The reaction C11H19O2* + H2O → Hthd + OH* at a full inhibitor layer of 2,2,6,6-tetramethyl-3,5-heptanedione (enol) (bound by Hthd + OH* → C11H19O2* + H2O; 1.4 per nm²) on amorphous SiO2 with 4.1 OH per nm² (1.45 nm² cell) was studied in ωB97M-V//r²SCAN+rVV10 (remark: r2SCAN+rVV10 missed its lab check on layers' densities and losses; one patch of a glass that a learned potential made; the reference surface relaxed to a lower form; the slab has a lower form), where its barrier height measured from the adsorbed state equals 1.36 eV, its transition-state energy relative to the separated reactants equals 0.92 eV, its reaction energy with the products still adsorbed, referenced to the separated reactants equals -0.24 eV, its reaction energy between isolated reactants and isolated products equals 0.57 eV and its reaction energy for desorption of the gaseous product equals 0.81 eV.